Calculated properties

With DFT-PBEsol, we obtain for Lu2NbVO8 (C2) an enthalpy of formation of -3.14 eV atom⁻¹.
Calculations on Ba2As (I4/mmm) with HSEsol yield a calculated electronic band gap of 0.00 eV.
With hybrid DFT (HSE06), we obtain for EuZn2Sn2(100) surface (P4/nmm) (6.8 Å thin film) an electron work function of 4.21 eV.
Calculations on Zn substituting for Ag in Na2AgCl3 (C2/m) (1 in 5) with DD-RSH-CAM yield a total spin moment per cell of 1 μ_B and a maximum spin magnetic moment on a single atom of 0.420 μ_B.
With DFT (r2SCAN), we obtain for NbAu2Ag (P4/mmm) a V/N of 17.4 Å³/atom.
With r²SCAN+rVV10, we obtain for a neutral missing P atom (VP) in cristobalite-type PNO (I212121) (48-site supercell, all Δμ = 0 relative to the elemental phases) an E_form of 9.13 eV.
With PBEsol+DMFT, we obtain for rutile-type molybdenum dioxide(110) surface (6.9 Å thin film) a largest paramagnetic-state d-shell local moment at long times of 0.242 μ_B, a largest equal-time local magnetic moment of any d shell of 1.662 μ_B and a quasiparticle mass enhancement 1/Z of 1.231.
With HLE17, we obtain for the (100) surface of HgGeSe (Pmn21) (11.6 Å film) a CBM depth below vacuum of 4.89 eV.